Simulation summary

- Li₄TeO₅ in I4/m, bands: hse06, direction: fastest, kelvin: 600, field: 100, length: 50: ensemble Monte Carlo (on r²SCAN's valleys corrected by HSE06) Monte Carlo electron mobility along the field at 600 K 13 cm² V⁻¹ s⁻¹